Within DFT-r2SCAN, Mg2TiRh4In in P4/mmm is found to have a nearest neighbours (Mg–Rh) of 2.65 Å, a nearest neighbours (Ti–Rh) of 2.65 Å and a nearest neighbours (Rh–In) of 2.73 Å.
Within DFT-r2SCAN, Cs in Cmcm is found to have a nearest neighbours (Cs–Cs) of 5.58 Å.
Within DFT-r2SCAN, LaCuZn2Al in Imm2, #44 is found to have a nearest neighbours (Cu–Al) of 2.49 Å, a nearest neighbours (Cu–Zn) of 2.49 Å and a nearest neighbours (La–Zn) of 3.22 Å.
Within r2SCAN+rVV10, BaSn4Bi2 in C2/m, #12 is found to have a nearest neighbours (Sn–Sn) of 2.96 Å, a nearest neighbours (Sn–Bi) of 3.17 Å and a nearest neighbours (Ba–Sn) of 3.61 Å.
Fe3Ni2 in R-3m, #166 was studied in DFT-r2SCAN, where its nearest neighbours (Fe–Ni) equals 2.51 Å.
AgHg2PaBr6 in P-3m1 was studied in r2SCAN+rVV10, where its nearest neighbours (Pa–Br) equals 2.72 Å, its nearest neighbours (Ag–Br) equals 2.85 Å and its nearest neighbours (Hg–Br) equals 3.82 Å.
CdTl2GePo4 in I-42m was studied in r2SCAN+rVV10, where its nearest neighbours (Ge–Po) equals 2.73 Å, its nearest neighbours (Cd–Po) equals 2.94 Å and its nearest neighbours (Tl–Po) equals 3.56 Å.
Within DFT-r2SCAN, Ca5Mg in P4/mmm, #123 is found to have a nearest neighbours (Ca–Mg) of 3.44 Å and a nearest neighbours (Ca–Ca) of 3.87 Å.
FeNiRh4 in Pmmm, #47 was studied in DFT-r2SCAN, where its nearest neighbours (Rh–Rh) equals 2.58 Å, its nearest neighbours (Ni–Rh) equals 2.62 Å and its nearest neighbours (Fe–Rh) equals 2.63 Å.
Within r2SCAN+rVV10, CuAuIn2Se4 in I-42m, #121 is found to have a nearest neighbours (Cu–Se) of 2.39 Å, a nearest neighbours (Au–Se) of 2.60 Å and a nearest neighbours (In–Se) of 2.62 Å.
Within r2SCAN+rVV10, C14H10N2O5 in P21 is found to have a nearest neighbours (H–O) of 1.00 Å, a nearest neighbours (H–N) of 1.02 Å, a nearest neighbours (C–H) of 1.08 Å, a nearest neighbours (C–O) of 1.23 Å, a nearest neighbours (O–N) of 1.23 Å and a nearest neighbours (C–C) of 1.38 Å.
Within DFT-r2SCAN, AgPt2S3 in P-3m1, #164 is found to have a nearest neighbours (Pt–S) of 2.33 Å and a nearest neighbours (Ag–Pt) of 2.82 Å.
Within DFT-r2SCAN, MgNiRh2 in I-4m2 is found to have a nearest neighbours (Mg–Rh) of 2.65 Å and a nearest neighbours (Ni–Rh) of 2.65 Å.
Sc3Rh4Si4 in Immm, #71 was studied in DFT-r2SCAN, where its nearest neighbours (Rh–Si) equals 2.37 Å and its nearest neighbours (Sc–Si) equals 2.78 Å.
AcNpN3 in R-3c, #167 was studied in DFT-r2SCAN, where its nearest neighbours (Np–N) equals 2.16 Å and its nearest neighbours (Ac–N) equals 2.68 Å.
HfNI in R-3m was studied in r2SCAN+rVV10, where its nearest neighbours (Hf–N) equals 2.13 Å and its nearest neighbours (Hf–I) equals 3.06 Å.